First-principles data

DFT-PBEsol gives intermetallic BaIrGa₂ (space group R3̄m) a density of states within about 0.2 eV of the Fermi energy of 0.705 states/eV per atom, a mean carrier speed at the Fermi energy of 5.191 10⁵ m/s, a polycrystalline shear modulus in the Voigt-Reuss-Hill approximation of 30.02 GPa, a polycrystalline Young's modulus (Hill) of 79.26 GPa, a second-order elastic constant C11 of 156.1 GPa and a second-order elastic constant C12 of 69.82 GPa. DFT-HSE06 gives CaAl₂SiSn (space group P3m1) (on the lattice of SrAl2SiSn) a density of states within about 0.2 eV of the Fermi energy of 0.129 states/eV per atom. DFT-PBEsol gives intermetallic Pd₅Pb (space group R32) a density of states within about 0.2 eV of the Fermi energy of 0.710 states/eV per atom, a polycrystalline shear modulus in the Voigt-Reuss-Hill approximation of 45.14 GPa, a polycrystalline Young's modulus (Hill) of 124.6 GPa, a second-order elastic constant C11 of 245.8 GPa, a second-order elastic constant C12 of 154.9 GPa and a second-order elastic constant C13 of 124.6 GPa. v2-sregTM predicts that MnSiAl (space group P42/mmc) has a density of states within about 0.2 eV of the Fermi energy of 0.432 states/eV per atom, a spin polarization near EF of 4.66 % and a maximum local spin moment of 1.183 μ_B. r²SCAN+D3(BJ)-ATM gives Zr2PdAl3 (space group R-3m) a density of states within about 0.2 eV of the Fermi energy of 0.869 states/eV per atom. DFT-PBEsol predicts that intermetallic Pt₂CuAl (space group I4/mmm) has a density of states within about 0.2 eV of the Fermi energy of 0.246 states/eV per atom, a mean carrier speed at the Fermi energy of 9.466 10⁵ m/s, a polycrystalline shear modulus in the Voigt-Reuss-Hill approximation of 82.23 GPa, a polycrystalline Young's modulus (Hill) of 219.5 GPa, a second-order elastic constant C11 of 310.6 GPa and a second-order elastic constant C12 of 172.5 GPa. vdW-DF3-opt2 predicts that Y₃PSe₂ (space group P3̄m1) has a density of states within about 0.2 eV of the Fermi energy of 0.415 states/eV per atom. DFT-HSE06 predicts that intermetallic Ti₄NiAg (space group Cmmm) (on the lattice of Ti4PdAg) has a density of states within about 0.2 eV of the Fermi energy of 0.427 states/eV per atom. DFT-r2SCAN gives the yttrium silver oxide Y₂AgO₂ (space group I4/mmm) a density of states within about 0.2 eV of the Fermi energy of 0.178 states/eV per atom. r²SCAN+D3(BJ) gives the strontium silicide SrSi (space group R3̄m) (on the lattice of SrAl) a density of states within about 0.2 eV of the Fermi energy of 0.584 states/eV per atom and a mean carrier speed at the Fermi energy of 5.721 10⁵ m/s. MN12-SX predicts that Hf2TiAl (space group Fm-3m) has a density of states within about 0.2 eV of the Fermi energy of 0.477 states/eV per atom, a spin polarization near EF of -66.11 % and a maximum local spin moment of 1.574 μ_B. rSCAN predicts that the strontium scandium aluminum oxide Sr₂ScAlO₆ (space group Fm3̄m) has a density of states within about 0.2 eV of the Fermi energy of 0.759 states/eV per atom. DFT-r2SCAN gives HfV2Mo3 (space group Cmmm) a density of states within about 0.2 eV of the Fermi energy of 0.997 states/eV per atom, a ħω_p (directional average) of 6.722 eV and a directionally averaged resistivity–mean free path product of 6.311 10⁻¹⁶ Ω m². HSE12s gives intermetallic PtCd₃ (space group P4/mmm) (on the lattice of PtAu3) a density of states within about 0.2 eV of the Fermi energy of 0.268 states/eV per atom. mBEEF predicts that the calcium strontium gallium silicide CaSrGaSi (space group Amm2) has a density of states within about 0.2 eV of the Fermi energy of 0.301 states/eV per atom. LAK gives intermetallic Ti₂MoPt (space group Fm3̄m) a density of states within about 0.2 eV of the Fermi energy of 0.309 states/eV per atom and a mean carrier speed at the Fermi energy of 3.296 10⁵ m/s. DFT-r2SCAN gives Zr2TiNbGe2 (space group P-4m2) a density of states within about 0.2 eV of the Fermi energy of 0.555 states/eV per atom, a ħω_p (directional average) of 3.498 eV, an in-plane Drude plasma frequency of 3.817 eV, a c-axis Drude plasma frequency of 2.751 eV, a directionally averaged resistivity–mean free path product of 16.45 10⁻¹⁶ Ω m² and a ρλ perpendicular to the c-axis of 14.25 10⁻¹⁶ Ω m². DFT-r2SCAN gives Cd₂SnPbPBi₃ (space group P1) (on the lattice of Cd2SnPbPSb3) (remark: doubtful: the cells may differ in a second way, such as a distortion that only some of them made, so their differences needn't come from the stated change) a density of states within about 0.2 eV of the Fermi energy of 0.062 states/eV per atom. TM predicts that intermetallic Ca₂Pd (space group I4/mmm) (remark: doubtful) has a density of states within about 0.2 eV of the Fermi energy of 0.599 states/eV per atom. r²SCAN+SOC gives Co2NiGe2 (space group R3m) (+1.6% uniaxial strain along [11-20]) a density of states within about 0.2 eV of the Fermi energy of 0.500 states/eV per atom. DFT-HSE06 predicts that α-Sn (space group Fd-3m) (-0.5% biaxial strain in the (110) plane) has a density of states within about 0.2 eV of the Fermi energy of 0.010 states/eV per atom, an energy relative to the unstrained structure of 0.514 meV atom⁻¹ and a mean in-plane stress σ∥ (positive = tensile) of -0.475 GPa. DFT-HSE06 gives Ba2MgIn3 (space group Cm) (-1.5% biaxial strain in the (001) plane) a density of states within about 0.2 eV of the Fermi energy of 0.406 states/eV per atom, an energy relative to the unstrained structure of 3.504 meV atom⁻¹ and a mean in-plane stress σ∥ (positive = tensile) of -1.147 GPa. DFT (LDA) gives TiMnMo (space group Imma) a density of states within about 0.2 eV of the Fermi energy of 0.978 states/eV per atom, a spin polarization near EF of 20.58 % and a maximum local spin moment of 0.852 μ_B. SOGGA predicts that the lead ruthenium oxide PbRu₂O₆ (space group P3̄1m) (on the lattice of PbMn2O6) has a density of states within about 0.2 eV of the Fermi energy of 0.634 states/eV per atom.